Q: What does r2SCAN give for cubic Laves phase PuPt₂?
A: The density of states at the Fermi level with spin-orbit coupling is 0.75 per eV per atom.

Q: What does r2SCAN give for Au2 Cu2 Hf1 (R-3m)?
A: The density of states at the Fermi level with spin-orbit coupling is 0.46 per eV per atom.

Task: estimate the r2SCAN result for Au2 Ga2 Sn1 Sr1 (P-3m1).
Answer: density of states at the Fermi level with spin-orbit coupling 0.37 per eV per atom

Q: What does r2SCAN give for Au1 Ca1 Pt1 Sr1 (Amm2)?
A: The density of states at the Fermi level with spin-orbit coupling is 0.39 per eV per atom.

Task: estimate the r2SCAN result for Ga1 Mg1 Pt2 Sr1 (I-4m2).
Answer: density of states at the Fermi level with spin-orbit coupling 0.41 per eV per atom

Task: estimate the r2SCAN result for Al2 Au2 Ca1 Mg2 (R-3m).
Answer: density of states at the Fermi level with spin-orbit coupling 0.37 per eV per atom

Q: What does r²SCAN+rVV10 give for Cu1 In1 Te3 Zr1 (Cmcm)?
A: The density of states at the Fermi level with spin-orbit coupling is 0.07 per eV per atom.

Task: estimate the r2SCAN result for Mn1 Pt2 Zn1 (Pmmm).
Answer: density of states at the Fermi level with spin-orbit coupling 0.25 per eV per atom and binding energy per atom relative to free atoms (SOC included) 4.42 eV atom⁻¹